Calculated properties

NbW3Se6Te2 (#156), sulfur dopant on a tellurium site (site 1 of 2), 1 in 8 by HSE → density of states within about 0.4 eV of the Fermi level 0.202 states/eV per atom
ZrCu2Ga (#225) by rev-vdW-DF2 (remark: doubtful: it includes the strain energy of another functional's geometry) → energy of formation -0.32 eV per atom
La3YGa4 (#123), neutral lanthanum vacancy (14-fold site), 32-atom cell by r²SCAN → mean outward shift of the defect site's first shell of neighbours -0.129 Å, largest shift of a host atom 0.532 Å
InSeF (#12), 2D sheet, 1 layer by HSEsol → calculated smallest direct gap 2.866 eV
VFeMo6B8 (#8) by HISS → density of states within about 0.4 eV of the Fermi level 0.302 states/eV per atom, spin polarisation near the Fermi level -5.10 %, largest spin moment on one atom 3.181 μB
rock-salt SrS (#225), neutral strontium vacancy, 32-atom cell by GGA-PBEsol (remark: doubtful: the moment doesn't fit the electron count, so bands are partly filled on this k-mesh) → calculated widest gap near the Fermi level 2.449 eV, calculated gap between filled and empty levels 0.000 eV [experiment: undoped SrS (Fm-3m): band gap = 4.1 eV (298 K)]
Co3Se4 (I41/amd), P substituting for Se, 1 in 16 by HSE (remark: doubtful: the cells may be in different spin or electronic states, so their differences needn't come from the stated change) → density of states within about 0.4 eV of the Fermi level 0.454 states/eV per atom
Ag4Cu3 (C2/m), (001) surface, 7.5 Å film by HSE → calculated band gap 0.00 eV
Fe2P-type MnFeP, neutral phosphorus-on-iron antisite, 27-atom cell by vdW-DF-C09 → density of states within about 0.4 eV of the Fermi level 0.741 states/eV per atom, spin polarisation near the Fermi level -45.16 %, net spin moment of the cell 32.7 μB, largest spin moment on one atom 2.818 μB
Na5Cl4Br (C2/m), (010) surface, 4.0 Å film by TASK → ionization potential 6.77 eV
(100) Sn2HgS3 surface (#139), 8.1 Å film by GGA-PBEsol → electron affinity 3.73 eV
Ga5Al2As5Sb2 (P1), neutral As interstitial, 28-atom cell, from the pure elements by GGA-PBEsol → defect formation energy 2.53 eV
Mg3Y3PtGa2 (#157), neutral yttrium vacancy, 27-atom cell, from the pure elements by r2SCAN+SOC (remark: doubtful: it includes the strain energy of another functional's geometry) → defect formation energy 3.66 eV
Ca5Mg3C16 (#69) by GGA-PBEsol → energy of formation 0.26 eV per atom
SnPt2O6, neutral Pt vacancy in a sheet, 27-atom cell by revTPSS (remark: doubtful) → electron affinity 7.36 eV
YBiCl6 (#5), sulfur dopant on a chlorine site (site 2 of 3), 1 in 24 by vdW-DF-C09 → net spin moment of the cell 1 μB, largest spin moment on one atom 0.819 μB
(110) ordered Mg0.5Zn0.5Te surface (#122), 15.5 Å film by r2SCAN+rVV10 → ionization potential 5.75 eV
Nb3Fe7CoAl (#156), neutral niobium vacancy (next to 3 Al, 3 Co, 9 Fe and 1 Nb), 36-atom cell by r²SCAN (remark: not the ground state) → mean outward shift of the defect site's first shell of neighbours -0.025 Å, largest shift of a host atom 0.122 Å
Ca2Ni3P4 (#115), cobalt dopant on a nickel site (site 1 of 3), 1 in 12 by r²SCAN → substitution energy 0.42 eV
TaSeTe (#156), 2D sheet, 1 layer by HSE06+D3(BJ) (remark: doubtful) → work function 4.73 eV
(100) CsTiSeS2 surface (#2), 16.1 Å film by HSEsol+SOC → electron affinity 3.73 eV
(010) Ti2Nb3N5 surface (#12), 8.6 Å film by PET-MAD-S 1.6 (machine-learned potential) → surface energy 1.01 J/m²
Ca4Pd2N (I4/mmm) by GGA-PBEsol → density of states within about 0.4 eV of the Fermi level 0.433 states/eV per atom
(100) CsClF2 surface (#12), 12.5 Å film by PBEsol+D3 → ionization potential 6.83 eV
ordered Ba0.5Sr0.5Cd (#160) by PET-OMat-S (machine-learned potential) (remark: doubtful: it relaxed to a cell whose proportions differ from the given one's by over 8%) → volume 44.4 Å³ per atom
Au6CuAl2 (#69) by BEEF-vdW (remark: doubtful: it includes the strain energy of another functional's geometry) → energy of formation -0.18 eV per atom
Ca3Ag7Zn2 (#166) by HSE (remark: doubtful: it includes the strain energy of another functional's geometry) → energy of formation -0.22 eV per atom
AuCu (#51), neutral gold vacancy, 32-atom cell by GGA-PBEsol → density of states within about 0.4 eV of the Fermi level 0.293 states/eV per atom
(10-11) Zr3O2 surface (#167), 13.8 Å film by r²SCAN → density of states within about 0.2 eV of the Fermi level 0.442 states/eV per atom
InGa2AlP4 (#6), mercury dopant on an indium site, 1 in 4 by rev-vdW-DF2 (remark: doubtful: it includes the strain energy of another functional's geometry) → substitution energy 1.50 eV
(010) ordered AlP0.6As0.4 surface (#8), 7.8 Å film by HISS (remark: doubtful: it includes the strain energy of another functional's geometry) → surface energy 0.98 J/m²
Li2RaGeTe2Se2 (Fmm2) by MS0 (remark: doubtful: it includes the strain energy of another functional's geometry) → energy of formation -1.07 eV per atom